Calculated properties

- cubic Li-Ta-Ir-Al compound LiTaIrAl in F-43m, (110) face, 19.4-Å-thick slab: DFT (LDA) work function φ 3.9 eV
- tetragonal Ag$_{2}$MgSiS$_{4}$ in I-42m: DFT (r2SCAN) directionally averaged hole effective mass (harmonic mean) 1.157 m_0, G$_{H}$ 18.05 GPa, VRH Young's modulus 49.52 GPa, elastic stiffness coefficient c$_{11}$ 80.74 GPa, elastic stiffness coefficient c$_{12}$ 57.25 GPa, elastic stiffness coefficient c$_{13}$ 54.94 GPa
- orthorhombic Ca$_{5}$Si$_{2}$Bi in Fmmm, $\mathrm{Bi_{Ca}}^{0}$ (9-fold site), supercell size: 32 atoms, reference: pure elements: DFT (r2SCAN) energy of formation 1.2 eV
- trigonal Ru-Cu-Al compound RuCu$_{2}$Al$_{6}$ in P-3m1, (11-20) face, 8.1-Å-thick slab: optB88-vdW work function φ 4.5 eV